monoclinic (P21/c) HfO2 with La on 6.25% of the cation sites and compensating vacancies on 1.56% of the O sites, clamped to the polar phase's (001) plane at -2% biaxial strain, in its own lowest orientation, one quasi-random Hf30La2O63 cell / r2SCAN+rVV10 (remark: not checked against measurements) / mean static permittivity (at fixed strain): 17.3 / static permittivity normal to the film (at fixed strain, with its long axis along the film's normal and its twofold axis in the film's plane): 15.5 / mean optical permittivity: 4.62 / lowest principal static permittivity (at fixed strain): 15.0 / middle principal static permittivity (at fixed strain): 18.1 / highest principal static permittivity (at fixed strain): 18.8
gadolinium-doped HfO2 in the polar Pca2_1 phase, Gd on 6.25% of cation sites with compensating V_O on 1.56% of O sites, (111) film, -1% biaxial strain, one Hf30Gd2O63 SQS / r²SCAN (remark: not checked against measurements) / mean static permittivity (at fixed strain): 21.2 / static permittivity normal to the film (at fixed strain): 21.8 / mean optical permittivity: 4.67 / static permittivity along the long axis a (at fixed strain): 18.8 / static permittivity along b (at fixed strain): 22.6 / static permittivity along the polar axis c (at fixed strain): 22.2